First-principles data

M-phase (P21/c) HfO2 (-111) film with 6 layers of metal ions and vacuum on both sides, clean surfaces, 2 Al substituting for Hf and 1 O vacancy per 44 Å² cell, dopants in the subsurface (second) cation layer | r2SCAN on r2SCAN+rVV10 geometries (remark: not checked against measurements) | Al incorporation energy with corundum as the source and monoclinic HfO2 as the sink 1.189 eV per Al | Δ(E_vac,near − E_vac,far) on doping (faces near to and far from the dopants) -0.28 eV
unsupported (001) nanosheet comprising 6 cationic layers of orthorhombic Pca21-ZrO2, polar c axis, 1×2 cell, 2 OH⁻ on the P+ face and 2 H⁺ on the P− face, 2 Al_Zr + 1 V_O per 53 Å² cell, Al in the outermost cation layer of the P− face | LDA on r2SCAN+rVV10 geometries (remark: not checked against measurements; includes a lasting rearrangement of the host) | Al incorporation energy with corundum as the source and monoclinic ZrO2 as the sink 0.075 eV per Al